{"compound": "alpha-quartz silica", "system": "complex of lithium in an interstitial position and silicon-site carbon, charge 0, C1 symmetry, local vibrational mode: the 3rd highest of 3, in a phonon gap", "method": "DFT-r2SCAN", "remark": "may lie within the host's longitudinal optical band", "fractional contribution to the kinetic energy of the mode from one oxygen atom located 1.41 Å from the defect carbon": 0.39, "fraction of the mode's kinetic energy on a nearby Si atom (larger contribution of 2 such atoms)": 0.23, "mode kinetic energy fraction on the defect C": 0.13, "fraction of the mode's kinetic energy on a nearby Si atom (smaller contribution of 2 such atoms)": 0.07, "fractional contribution to the kinetic energy of the mode from one oxygen atom located 1.33 Å from the defect carbon": 0.06, "fractional contribution to the kinetic energy of the mode from one oxygen atom located 1.36 Å from the defect carbon": 0.03}
{"compound": "4H-silicon carbide", "space_group": "P6_3mc", "system": "complex of hydrogen in an interstitial position and silicon-site boron, 4H polytype, charge 0, C3v symmetry, local vibrational mode: the 2nd highest of 3, in a phonon gap", "method": "DFT-r2SCAN", "kinetic energy distribution (KED) fraction for one carbon atom 1.09 Å from the defect's hydrogen": 0.48, "mode kinetic energy fraction on the defect B": 0.09, "squared amplitude of the normalised mass-weighted eigenvector on a nearby Si atom (highest value among 3 such atoms)": 0.08, "modal KE fraction (nearby Si, 2nd highest value of 3)": 0.05, "mode kinetic energy fraction on the defect H": 0.05, "modal KE fraction (nearby Si, 3rd highest value of 3)": 0.04}
{"compound": "β-silicon nitride", "space_group": "P6_3/m", "system": "complex of a silicon antisite on the nitrogen site and silicon-site boron, charge +2, C1 symmetry, local vibrational mode: the 2nd highest of 2, in a phonon gap", "method": "DFT-r2SCAN", "remark": "may lie within the host's longitudinal optical band", "fraction of the mode's kinetic energy on a nearby N atom": 0.29, "fractional contribution to the kinetic energy of the mode from one nitrogen atom located 1.57 Å from the defect boron": 0.16, "mode kinetic energy fraction on the defect B": 0.11, "fractional contribution to the kinetic energy of the mode from one nitrogen atom located 1.47 Å from the defect boron": 0.06, "fractional contribution to the kinetic energy of the mode from one nitrogen atom located 1.44 Å from the defect boron": 0.04}
{"compound": "m-hafnium oxide", "system": "complex of hydrogen in an interstitial position and hafnium-site silicon, charge +1, C1 symmetry, local vibrational mode: the 4th highest of 6, mainly a stretch of O-Si", "method": "DFT-r2SCAN", "fractional contribution to the kinetic energy of the mode from one oxygen atom located 1.64 Å from the defect silicon": 0.54, "mode kinetic energy fraction on the defect Si": 0.18, "fractional contribution to the kinetic energy of the mode from one oxygen atom located 1.62 Å from the defect silicon": 0.18, "fractional contribution to the kinetic energy of the mode from one oxygen atom located 1.69 Å from the defect silicon": 0.04}
{"compound": "α-alumina", "space_group": "R-3c", "system": "oxygen-site carbon, charge +2, C1 symmetry, local vibrational mode: the only one", "method": "DFT-r2SCAN", "remark": "may lie within the host's longitudinal optical band", "mode kinetic energy fraction on the defect C": 0.65, "fractional contribution to the kinetic energy of the mode from one oxygen atom located 1.54 Å from the defect carbon": 0.09, "fractional contribution to the kinetic energy of the mode from one aluminum atom located 2.01 Å from the defect carbon": 0.07, "fractional contribution to the kinetic energy of the mode from one oxygen atom located 1.60 Å from the defect carbon": 0.05, "tilt of the defect C atom's oscillation direction away from the c-axis [deg]": 27}
{"compound": "hafnium silicate", "space_group": "I4_1/amd", "system": "complex of hydrogen in an interstitial position and a silicon vacancy, charge -3, C1 but nearly Cs symmetry, local vibrational mode: the only one, mainly a stretch of O-H", "method": "DFT-r2SCAN", "mode kinetic energy fraction on the defect H": 0.94, "fractional contribution to the kinetic energy of the mode from one oxygen atom located 0.98 Å from the defect hydrogen": 0.06, "tilt of the defect H atom's oscillation direction away from the c-axis [deg]": 31}
{"compound": "diamond cubic silicon", "space_group": "Fd-3m", "system": "complex of oxygen in an interstitial position and hydrogen in an interstitial position, charge -1, Cs symmetry, local vibrational mode: the 4th highest of 5, a bend or wag of H across its bond to Si", "method": "DFT-r2SCAN", "mode kinetic energy fraction on the defect H": 0.97, "tilt of the defect H atom's oscillation direction away from ⟨111⟩ [deg]": 20}
{"compound": "HfZrO4", "space_group": "Pc", "system": "Y on Zr's site next to interstitial H, polar orthorhombic phase, Hf and Zr in alternate (001) planes, charge -2, C1 symmetry, local vibrational mode: the highest of 3", "method": "DFT-r2SCAN", "mode kinetic energy fraction on the defect H": 0.98}
{"compound": "zinc-blende gallium arsenide", "space_group": "F-43m", "system": "complex of hydrogen in an interstitial position and gallium-site beryllium, charge 0, C3v symmetry, local vibrational mode: the 4th highest of 4", "method": "DFT-r2SCAN", "mode kinetic energy fraction on the defect Be": 0.86, "tilt of the defect Be atom's oscillation direction away from ⟨111⟩ [deg]": 1}
{"compound": "cubic gallium phosphide", "system": "complex of hydrogen in an interstitial position and gallium-site cadmium, charge 0, C3v symmetry, local vibrational mode: the 2nd highest of 4, a bend or wag of H across its bond to P, 2-fold degenerate", "method": "DFT-r2SCAN", "mode kinetic energy fraction on the defect H": 0.47, "kinetic energy distribution (KED) fraction for one phosphorus atom 1.40 Å from the defect's hydrogen": 0.30, "squared amplitude of the normalised mass-weighted eigenvector on a nearby Ga atom (highest value among 3 such atoms)": 0.03, "modal KE fraction (nearby Ga, 2nd highest value of 3)": 0.02, "modal KE fraction (nearby Ga, 3rd highest value of 3)": 0.02}
{"compound": "diamond-cubic germanium", "system": "complex of a substitutional tin atom and a substitutional silicon atom, at the measured lattice, charge 0, C3v symmetry, local vibrational mode: the 2nd highest of 2, mainly a stretch of Sn-Si", "method": "DFT-r2SCAN", "mode kinetic energy fraction on the defect Si": 0.85, "kinetic energy distribution (KED) fraction for one tin atom 2.54 Å from the defect's silicon": 0.09, "kinetic energy distribution (KED) fraction for one germanium atom 2.39 Å from the defect's silicon": 0.02, "tilt of the defect Si atom's oscillation direction away from ⟨111⟩ [deg]": 0}
{"compound": "rock-salt magnesium oxide", "system": "hydrogen in an interstitial position, charge +1, C3v symmetry, local vibrational mode: the 2nd highest of 2, a bend or wag of H across its bond to O, 2-fold degenerate", "method": "DFT-r2SCAN", "mode kinetic energy fraction on the defect H": 0.92, "fraction of the mode's kinetic energy on a Mg atom 1.93 Å from the defect's H atom (largest fraction among 3 such atoms)": 0.02, "kinetic energy fraction of the mode localized on the 2nd largest contributor of the 3 Mg neighbors at 1.93 Å from the defect H": 0.02, "fraction of the mode's kinetic energy on a Mg atom 1.93 Å from the defect's H atom (3rd largest fraction among 3 such atoms)": 0.02}
{"compound": "wurtzite gallium nitride", "space_group": "P6_3mc", "system": "nitrogen antisite on the gallium site, charge +2, Cs symmetry, local vibrational mode: the 7th highest of 7, mostly of atoms other than the defect's N, in a phonon gap", "method": "DFT-r2SCAN", "fraction of the mode's kinetic energy on a nearby N atom": 0.30, "normalised kinetic energy distribution (KED) weight in the mode for a neighbouring N atom 1.30 Å away from the defect's N": 0.20, "mode kinetic energy fraction on the defect N": 0.10, "E_kin(atom)/E_kin(mode) for N at 1.41 Å from the defect N (larger ratio of 2 such atoms)": 0.09, "kinetic energy distribution (KED) fraction of the mode for N at 1.41 Å from the defect N (lower-share atom of 2)": 0.08, "fraction of the mode's kinetic energy on a nearby Ga atom (larger contribution of 2 such atoms)": 0.05}
{"compound": "IGZO", "space_group": "P2/m", "system": "complex of hydrogen in an interstitial position and a zinc antisite on the gallium site, Ga and Zn ordered in rows, charge 0, Cs symmetry, local vibrational mode: the 2nd highest of 3, a bend or wag of H across its bond to O", "method": "DFT-r2SCAN", "mode kinetic energy fraction on the defect H": 0.93}